Simulation summary

Formula	Case	Method	Remark	Result
amorphous HfO2 with an OH density of 6.7 per nm², holding the product of O-H* + MoO2Br2 → O-MoO2Br* + HBr	reaction MoO2Br* + H2 → MoHOBr(OH)*, supercell area 1.19 nm², p_gas = 10 Pa	transition-state theory on rev-vdW-DF2//r2SCAN+rVV10	not checked against measurements; one patch of a glass that a learned potential made; the product can fall back, so it assumes a further step that takes 1 s; with estimated vibrations	log10 of the site-normalized net reaction rate in s⁻¹ at 150 °C, with competing channels neglected -19.3; log10 of the site-normalized net reaction rate in s⁻¹ at 250 °C, with competing channels neglected -17.9; log10 of the site-normalized net reaction rate in s⁻¹ at 350 °C, with competing channels neglected -17.0; log10 of the site-normalized net reaction rate in s⁻¹ at 450 °C, with competing channels neglected -16.3
bare W(110)	reaction [C4H9S]* + HfCp(NMe2)3 → NMe2* + [C4H9S]Hf(C5H5)(NMe2)2 (HfCp(NMe2)3 = (cyclopentadienyl)tris(dimethylamido)hafnium) at a full inhibitor layer of butanethiol (bound by BuSH → C4H9S* + ½ H2; 6.1 per nm²), 1.48 nm² cell, gas at 10 Pa	transition-state theory on optB88-vdW//r2SCAN+rVV10	not checked against measurements; an inhibitor lifts off the surface, over an unknown barrier; from a constrained structure, not a true saddle; the final products' energy is unknown; with estimated vibrations	log10 of the site-normalized net reaction rate in s⁻¹ at 150 °C, with competing channels neglected -99.8; log10 of the site-normalized net reaction rate in s⁻¹ at 250 °C, with competing channels neglected -82.1; log10 of the site-normalized net reaction rate in s⁻¹ at 350 °C, with competing channels neglected -70.1
amorphous SiO2 with 4.1 OH per nm²	reaction Ru(tmm)(CO)3 → Ru(tmm)(CO)2* + CO (Ru(tmm)(CO)3 = tricarbonyl(trimethylenemethane)ruthenium) at a full inhibitor layer of (dimethylamino)dimethyl(octyl)silane (bound by SiMe2(nOct)(NMe2) + H* → SiC10H23* + C2H7N; 2.8 per nm²), less one molecule per cell,, 1.45 nm² cell	r2SCAN+rVV10	not checked against measurements; one patch of a glass that a learned potential made; the reference layer relaxed to a lower form; the slab has a lower form	reaction energy from the separated reactants to the adsorbed products 0.89 eV
bare (100) face of TiN	reaction Mn(iPr-amd)2 → Mn(iPr-amd)* + iPr-amd* (Mn(iPr-amd)2 = bis(N,N'-diisopropylacetamidinato)manganese), slab cell with a surface area of 1.78 nm²	optB88-vdW//r2SCAN+rVV10	not checked against measurements	reaction energy from the separated reactants to the adsorbed products -2.95 eV